Simulation summary

crystal	system	method	remark	diagonal component of the surface stress tensor along the 5.09 Å cell edge (tension positive) [N/m]	surface stress perpendicular to the 5.09 Å cell edge (tensile positive) [N/m]	abs. shear surface stress (along the 5.09 Å cell axis) [N/m]
M-phase (P21/c) HfO2 (011) film with 8 layers of metal ions and vacuum on both sides	with 1 × (O added as a peroxide) on each face per 37 Å² cell	r2SCAN+rVV10	not checked against measurements	-1.63	1.58	0.68